{"formula": "InGaAl2O6", "sg": "Cm, No. 8", "xc": "GGA-PBEsol", "volume [Å³ per atom]": 11.0}